Computed values

## Zr₄CuGe (space group P4/mcc)
r²SCAN results
H₂ mass uptake (step 1): 0.52 %

## Zr₂MoIn (space group Fm3̄m)
r²SCAN results
H₂ mass uptake (step 1): 0.13 %

## Zr2ReIn (space group Fm-3m)
r²SCAN results
H₂ mass uptake (step 1): 0.04 %